First-principles data

Task: estimate the LAK on r2SCAN geometries result for an O atom (bonded to 1 In and 3 Zn; 3.35 Å from the defect) at an O vacancy (charge 0; the missing O was bonded to 3 In; nearest metals In at 1.7 Å, In at 1.9 Å, In at 2.0 Å, Zn at 3.1 Å and Zn at 3.4 Å) in low-density non-crystalline InGaZnO4 (mass density 4.75 g/cm³) (remark: such values missed their lab check; a learned potential made the glass).
Answer: ¹⁷O quadrupolar coupling constant C_Q -1.17 MHz